Calculated properties

With MACE-MPA-0 (machine-learned potential), we obtain for RbTl2NbSe4 (I-42m) (at 2 GPa) (remark: without LO-TO splitting) a highest-frequency Γ mode without LO–TO splitting of 296 cm⁻¹. Calculations on Si3CSn2 (Imm2, No. 44) with HSE06 yield an average volume per atom of 20.5 Å^3/atom. Calculations on PbSi5C2 (Amm2, No. 38) with rSCAN yield an average volume per atom of 16.5 Å^3/atom. Calculations on Ga5Al3Sb8 (Amm2) with M06-SX yield a calculated energy gap of 1.25 eV. With PBEsol, we obtain for SnPt2Rh (P4/mmm, No. 123) a heat of formation of -0.39 eV atom⁻¹. With PBEsol, we obtain for Ni3Mo2NbTi6 (Cmmm, No. 65) (remark: doubtful: it relaxed to a cell whose proportions differ from the given one's by over 8%) a longitudinal sound velocity vl (polycrystalline) of 5.815 km/s, a transverse sound velocity vt of the polycrystalline aggregate of 2.780 km/s and a Debye temperature derived from elastic moduli of 382.0 K. With r²SCAN+SOC, we obtain for Mo4RuNb3 (P4/mmm, No. 123) a calculated energy gap of 0.00 eV. Calculations on Al7As2Sb5 (R3m, No. 160) (uniaxially strained by -2% along [11-20]) with PET-OMAD-S (machine-learned potential) yield a min. optical phonon freq. at Γ (imag. as negative) of 30.50 cm⁻¹. With HSEsol, we obtain for CoSnCl4F2 (P-1) (remark: doubtful) a direction-averaged hole mass mh (harmonic mean) of 2.480 m₀. With LDA, we obtain for W3Nb2V (P4/mmm, No. 123) a density of states within about 0.2 eV of the Fermi energy of 0.721 states/eV per atom. With r²SCAN, we obtain for Cu2AlNi (I-4m2, No. 119) a density of states within about 0.2 eV of the Fermi energy of 0.419 states/eV per atom, a Fermi velocity averaged over the Fermi surface of 6.788 10⁵ m/s, an intraband plasma frequency ωp (isotropic average) of 7.116 eV, an in-plane Drude plasma frequency of 6.445 eV, a c-axis Drude plasma frequency of 8.298 eV and a ρ0λ averaged over transport directions of 7.426 10⁻¹⁶ Ω m². Calculations on RuMn2Cr (Fm-3m, No. 225) (same cell size and shape as CrMn2Ni) with PBEsol (remark: doubtful) yield a net spin moment of 0.94 μB per atom.